| Formula | System | Theory | Remark | Result |
|---|---|---|---|---|
| bare W(110) | C atom (bonded to 3 H and S) of intact adsorbed MeSH, coverage 0.88 per nm² | RPBE ΔSCF on r2SCAN+rVV10 geometries | not checked against measurements; at best metastable, as a reacted form is lower | core-level C 1s binding-energy shift (relative to C bonded to 3 H and S in gaseous MeSH, after adding the adsorbate-free surface's work function) -1.86 eV |
| amorphous Al2O3 with 7.2 OH per nm² | C atom (bonded to 2 H and 2 C) of intact adsorbed Si(nPr)Cl3, coverage 0.90 per nm² | HSE06 ΔSCF on r2SCAN+rVV10 geometries | not checked against measurements; one small patch, and a learned potential made the glass; the surface is metastable, as it has a lower form; at best metastable, as a reacted form is lower; a bond of the surface opens | core-level C 1s binding-energy shift (relative to C bonded to 2 H and 2 C in gaseous Si(nPr)Cl3) -1.00 eV |
| (101) face of alpha-cristobalite SiO2 carrying 4.9 hydroxyls per square nanometre as single silanols | C atom (in C8H12Ir; bonded to H, 2 C and Ir; one of 4 alike) of the adsorbed product of the step O-H* + Ir(EtCp)(cod) → O-Ir(cod)* + EtCpH (cod = 1,5-cyclooctadiene), adsorbed at an areal density of 0.61/nm² | HSE06 ΔSCF on r2SCAN+rVV10 geometries | not checked against measurements; the product may have lower forms | core-level C 1s binding-energy shift (relative to C bonded to H, 2 C and Ir in gaseous Ir(EtCp)(cod), 1.43, 1.44 and 2.23 Å from its heavy neighbours) -0.03 eV |
| Si(100)-(2×1) with every dimer capped by one OH and one H, the OH groups aligned on one side of the row | C atom (bonded to H, O and 2 C) of intact adsorbed AlMe2(OiPr), adsorbed at an areal density of 0.85/nm² | HSE06 ΔSCF on r2SCAN+rVV10 geometries | not checked against measurements | carbon 1s core-electron binding energy shift (ΔCEBE) relative to C bonded to H, O and 2 C in gaseous (CH3)2AlOCH(CH3)2 -1.45 eV |
| Ru(0001) with a quarter monolayer of atomic oxygen adsorbed at hcp hollows in a (2×2) arrangement | C atom (bonded to 3 H and C; one of 2 alike) of intact adsorbed Ru(EtCp)2, adsorbed at an areal density of 0.99/nm² | r2SCAN ΔSCF on r2SCAN+rVV10 geometries | not checked against measurements; the hole is probably overscreened in this small cell | core-level C 1s binding-energy shift (relative to C bonded to 3 H and C in gaseous Ru(EtCp)2, after adding the adsorbate-free surface's work function) -0.19 eV; final-state (screening) part of the C 1s shift (relative to C bonded to 3 H and C in gaseous Ru(EtCp)2, after adding the adsorbate-free surface's work function) -1.32 eV |
| bare TiN(100) | C atom (in C3H7Cl2Si; bonded to 3 H and C) of reacted Si(nPr)Cl3 (split into C3H7Cl2Si (on Ti) and Cl (on Ti)), coverage 0.86 per nm² | RPBE ΔSCF on r2SCAN+rVV10 geometries | not checked against measurements; other products may be lower | core-level C 1s binding-energy shift (relative to C bonded to 3 H and C in gaseous Si(nPr)Cl3, after adding the adsorbate-free surface's work function) -2.79 eV |
| bare Mo(110) slab | C atom (bonded to 2 O, and to 2 Mo of the surface) of intact adsorbed CO2, adsorbed at an areal density of 0.89/nm² | PBEsol ΔSCF on r2SCAN+rVV10 geometries | not checked against measurements; at best metastable, as a reacted form is lower | XPS chemical shift of C 1s vs. C bonded to 2 O in CO2(g) (adsorbate-free surface work function added) -6.90 eV |
| 4H-SiC/SiO2 heterostructure formed on the polar faces | C atom (bonded to 1 C at 1.66 Å and 3 Si at 1.92 to 1.93 Å; bonded to the added C; 5.8 Å into the 4H-SiC from the interface at the C face (000-1) of 4H-SiC) at C on Si's site (charge 0; 6.4 Å into the 4H-SiC from the interface at the C face (000-1) of 4H-SiC) in a stack | HSE06 ΔSCF | atoms' shifts narrowly missed their lab check; one small model of the interface | ΔBE(C 1s) vs. the interior average of defect-free 4H-SiC 0.65 eV |
| clean InP(110) slab | C atom (in C2H6N; bonded to 3 H and N; one of 2 alike) of the adsorbed product of the step Hf(NMe2)4 → Hf(NMe2)3* + NMe2*, adsorbed at an areal density of 0.68/nm² | HSE06 ΔSCF on r2SCAN+rVV10 geometries | not checked against measurements; the product may have lower forms | C 1s binding energy minus that of C bonded to 3 H and one N in Hf(NMe2)4 gas -1.46 eV |
| bare Cu(111) slab | C atom (in C6H15InN; bonded to 2 H, C and In) of reacted (3-dimethylaminopropyl)dimethylindium (split into C6H15InN (on Cu) and CH3 (on Cu)), adsorbed at an areal density of 1.14/nm² | PBEsol ΔSCF on r2SCAN+rVV10 geometries | not checked against measurements; other products may be lower | core-level C 1s binding-energy shift (relative to C bonded to 2 H, C and In in gaseous InMe2(dmp), after adding the adsorbate-free surface's work function) -0.30 eV |
| β-Si3N4(0001) with 6.0 NH2 and 6.0 NH per nm² | C atom (in C12H27HfO3; bonded to 3 H and C; one of 9 alike) of the adsorbed product of the step N-H* + Hf(OtBu)4 → N-Hf(OtBu)3* + tBuOH, coverage 0.67 per nm² | r2SCAN ΔSCF on r2SCAN+rVV10 geometries | not checked against measurements; the product may have lower forms | core-level C 1s binding-energy shift (relative to C bonded to 3 H and C in gaseous Hf(OtBu)4) -1.09 eV; initial-state part of the C 1s shift (relative to C bonded to 3 H and C in gaseous Hf(OtBu)4) -0.30 eV; final-state (screening) part of the C 1s shift (relative to C bonded to 3 H and C in gaseous Hf(OtBu)4) -0.79 eV |
| OH-terminated m-HfO2(-111) (terminal OH: 2.3 nm⁻², bridging OH: 2.3 nm⁻²) | C atom (bonded to N and 3 C; one of 2 alike) of intact adsorbed SiH2(NHtBu)2, adsorbed at an areal density of 0.76/nm² | r2SCAN ΔSCF on r2SCAN+rVV10 geometries | not checked against measurements | core-level C 1s binding-energy shift (relative to C bonded to N and 3 C in gaseous SiH2(NHtBu)2) -0.70 eV; initial-state part of the C 1s shift (relative to C bonded to N and 3 C in gaseous SiH2(NHtBu)2) 0.41 eV; final-state (screening) part of the C 1s shift (relative to C bonded to N and 3 C in gaseous SiH2(NHtBu)2) -1.11 eV |
| bare RuAl(110) | C atom (in C2H5N; bonded to 3 H and N) of reacted Ta(NMe2)5 (split into C8H24N4Ta (on Al and Ru), C2H5N (on Al and Ru) and H (on Ru)), coverage 1.00 per nm² | PBEsol ΔSCF on r2SCAN+rVV10 geometries | not checked against measurements; other products may be lower | C 1s photoemission binding-energy shift ΔE_b from the C site bonded to 3 H and N in the gas-phase PDMAT precursor, corrected by adding the surface's pre-adsorption work function -0.06 eV |
| (2×2) phase of fcc-site O on Ir(111) at 1/4 ML coverage | C atom (bonded to 3 H and Al; one of 2 alike) of intact adsorbed AlMe2(OiPr), adsorbed at an areal density of 0.98/nm² | PBEsol ΔSCF on r2SCAN+rVV10 geometries | not checked against measurements; at best metastable, as a reacted form is lower | C 1s binding energy plus adsorbate-free surface work function, minus the 1s binding energy of C bonded to 3 H and Al in gaseous dimethylaluminium isopropoxide -1.51 eV |
| bare, unpassivated NiSi(010) (space group No. 62, Pnma setting, b shortest) | C atom (in C8H13Pt; bonded to 3 H and Pt; C-Pt 2.07 Å) of reacted Pt(MeCp)Me3 (split into C8H13Pt (on Si) and CH3 (on Si)), adsorbed at an areal density of 0.89/nm² | r2SCAN ΔSCF on r2SCAN+rVV10 geometries | not checked against measurements; the thin slab distorts; the surface is metastable, as it has a lower form; other products may be lower | C 1s core-level shift (CLS) referenced to C bonded to 3 H and Pt in a free MeCpPtMe3 molecule, with the adsorbate-free substrate's work function added -0.59 eV; initial-state part of the C 1s shift (relative to C bonded to 3 H and Pt in gaseous Pt(MeCp)Me3, after adding the adsorbate-free surface's work function) 1.28 eV; final-state (screening) part of the C 1s shift (relative to C bonded to 3 H and Pt in gaseous Pt(MeCp)Me3, after adding the adsorbate-free surface's work function) -1.87 eV |